Q: What does a collision-limit estimate on ωB97M-V//PBE0-D3(BJ) give for the gas-phase reaction CoCp(CO)(PEt3) → CoCp(CO) + PEt3 (remark: not checked against measurements; unsure, as CCSD(T) disagrees)?
A: The log10 of the upper limit to the high-pressure-limit rate constant (s⁻¹) at 200 °C is 6.1, the log10 of the upper limit to the high-pressure-limit rate constant (s⁻¹) at 300 °C is 8.7 and the log10 of the upper limit to the high-pressure-limit rate constant (s⁻¹) at 400 °C is 10.5.

Task: estimate the a collision-limit estimate on r2SCAN-D4//PBE0-D3(BJ) result for the gas-phase reaction MgEtCl → MgCl + Et (remark: not checked against measurements).
Answer: log10 of the upper limit to the high-pressure-limit rate constant (s⁻¹) at 200 °C -4.5, log10 of the upper limit to the high-pressure-limit rate constant (s⁻¹) at 300 °C -0.5 and log10 of the upper limit to the high-pressure-limit rate constant (s⁻¹) at 400 °C 2.2

Task: estimate the a collision-limit estimate on ωB97M(2)//PBE0-D3(BJ) result for the gas-phase reaction Al(SiH3)3 → Al(SiH3)2 + SiH3 (remark: not checked against measurements).
Answer: log10 of the upper limit to the high-pressure-limit rate constant (s⁻¹) at 200 °C -13.9, log10 of the upper limit to the high-pressure-limit rate constant (s⁻¹) at 300 °C -8.5 and log10 of the upper limit to the high-pressure-limit rate constant (s⁻¹) at 400 °C -4.7

Q: What does a collision-limit estimate on ωB97M(2)//PBE0-D3(BJ) give for the gas-phase reaction SiMe3(iBu) → SiMe3 + iBu (remark: not checked against measurements)?
A: The log10 of the upper limit to the high-pressure-limit rate constant (s⁻¹) at 200 °C is -21.6, the log10 of the upper limit to the high-pressure-limit rate constant (s⁻¹) at 300 °C is -14.3 and the log10 of the upper limit to the high-pressure-limit rate constant (s⁻¹) at 400 °C is -9.2.

Task: estimate the a collision-limit estimate on CCSD(T)//PBE0-D3(BJ) result for the gas-phase reaction ReCl3 → ReCl2 + Cl (remark: not checked against measurements; a ground state's spin is unsure).
Answer: log10 of the upper limit to the high-pressure-limit rate constant (s⁻¹) at 200 °C -17.7, log10 of the upper limit to the high-pressure-limit rate constant (s⁻¹) at 300 °C -11.9 and log10 of the upper limit to the high-pressure-limit rate constant (s⁻¹) at 400 °C -7.9

Task: estimate the a collision-limit estimate on CCSD(T)//PBE0-D3(BJ) result for the gas-phase reaction In(MeCp) → In + MeCp (remark: not checked against measurements; spin-orbit coupling is treated only roughly).
Answer: log10 of the upper limit to the high-pressure-limit rate constant (s⁻¹) at 200 °C -16.6, log10 of the upper limit to the high-pressure-limit rate constant (s⁻¹) at 300 °C -10.8 and log10 of the upper limit to the high-pressure-limit rate constant (s⁻¹) at 400 °C -6.7

Task: estimate the a collision-limit estimate on r2SCAN-D4//PBE0-D3(BJ) result for the gas-phase reaction Fe(C2Me2)(CO)4 → Fe(C2Me2)(CO)3 + CO (C2Me2: 2-butyne) (remark: not checked against measurements).
Answer: log10 of the upper limit to the high-pressure-limit rate constant (s⁻¹) at 200 °C 9.3, log10 of the upper limit to the high-pressure-limit rate constant (s⁻¹) at 300 °C 10.8 and log10 of the upper limit to the high-pressure-limit rate constant (s⁻¹) at 400 °C 11.8

Task: estimate the a collision-limit estimate on CCSD(T)//PBE0-D3(BJ) result for the gas-phase reaction WF5(OtBu) → WF5 + OtBu (remark: not checked against measurements).
Answer: log10 of the upper limit to the high-pressure-limit rate constant (s⁻¹) at 200 °C -25.5, log10 of the upper limit to the high-pressure-limit rate constant (s⁻¹) at 300 °C -17.5 and log10 of the upper limit to the high-pressure-limit rate constant (s⁻¹) at 400 °C -12.0

Task: estimate the a collision-limit estimate on CCSD(T)//PBE0-D3(BJ) result for the gas-phase reaction LaCp3(CO) → LaCp3 + CO (remark: not checked against measurements).
Answer: log10 of the upper limit to the high-pressure-limit rate constant (s⁻¹) at 200 °C 12.9

Task: estimate the a collision-limit estimate on r2SCAN-D4//PBE0-D3(BJ) result for the gas-phase reaction Li(triaz) → Li + triaz (triaz: 1,3-diisopropyltriazenido) (remark: not checked against measurements).
Answer: log10 of the upper limit to the high-pressure-limit rate constant (s⁻¹) at 200 °C -19.9, log10 of the upper limit to the high-pressure-limit rate constant (s⁻¹) at 300 °C -13.4 and log10 of the upper limit to the high-pressure-limit rate constant (s⁻¹) at 400 °C -8.9

Q: What does a collision-limit estimate on CCSD(T)//PBE0-D3(BJ) give for the gas-phase reaction ClF3 → ClF2 + F (remark: not checked against measurements)?
A: The log10 of the upper limit to the high-pressure-limit rate constant (s⁻¹) at 200 °C is -3.6, the log10 of the upper limit to the high-pressure-limit rate constant (s⁻¹) at 300 °C is 0.1 and the log10 of the upper limit to the high-pressure-limit rate constant (s⁻¹) at 400 °C is 2.6.

Task: estimate the a collision-limit estimate on PBE0-D3(BJ) result for the gas-phase reaction Ti(OMe)4(NH3) → Ti(OMe)4 + NH3 (remark: not checked against measurements; at the collision or kT/h limit).
Answer: log10 of the upper limit to the high-pressure-limit rate constant (s⁻¹) at 300 °C 13.1 and log10 of the upper limit to the high-pressure-limit rate constant (s⁻¹) at 400 °C 13.1

Q: What does a collision-limit estimate on CCSD(T)//PBE0-D3(BJ) give for the gas-phase reaction BH3(NH2Me) → BH3 + MeNH2 (remark: not checked against measurements)?
A: The log10 of the upper limit to the high-pressure-limit rate constant (s⁻¹) at 200 °C is 2.7, the log10 of the upper limit to the high-pressure-limit rate constant (s⁻¹) at 300 °C is 5.3 and the log10 of the upper limit to the high-pressure-limit rate constant (s⁻¹) at 400 °C is 7.2.

Task: estimate the a collision-limit estimate on CCSD(T)//PBE0-D3(BJ) result for the gas-phase reaction MnBr → Mn + Br (remark: not checked against measurements).
Answer: log10 of the upper limit to the high-pressure-limit rate constant (s⁻¹) at 200 °C -16.6, log10 of the upper limit to the high-pressure-limit rate constant (s⁻¹) at 300 °C -11.3 and log10 of the upper limit to the high-pressure-limit rate constant (s⁻¹) at 400 °C -7.5

Q: What does a collision-limit estimate on PBE0-D3(BJ) give for the gas-phase reaction AuMe(N2) → AuMe + N2 (remark: not checked against measurements)?
A: The log10 of the upper limit to the high-pressure-limit rate constant (s⁻¹) at 200 °C is 10.1, the log10 of the upper limit to the high-pressure-limit rate constant (s⁻¹) at 300 °C is 11.3 and the log10 of the upper limit to the high-pressure-limit rate constant (s⁻¹) at 400 °C is 12.1.

Task: estimate the a collision-limit estimate on CCSD(T)//PBE0-D3(BJ) result for the gas-phase reaction W(iPr)F5 → WF5 + iPr (remark: not checked against measurements).
Answer: log10 of the upper limit to the high-pressure-limit rate constant (s⁻¹) at 200 °C -0.1, log10 of the upper limit to the high-pressure-limit rate constant (s⁻¹) at 300 °C 3.5 and log10 of the upper limit to the high-pressure-limit rate constant (s⁻¹) at 400 °C 5.9